Simulation summary

OC(O)CHC(O)O/Pt(111) adsorption system
functional: rev-vdW-DF2
shortest O–Pt bond length between adsorbate and surface: 2.03 angstrom
shortest C–Pt bond length between adsorbate and surface: 2.12 angstrom
longest oxygen-carbon bond length in the adsorbate: 1.32 angstrom
d_max(C-C) within the adsorbate: 1.52 angstrom
C–H bond distance in the adsorbate: 1.10 angstrom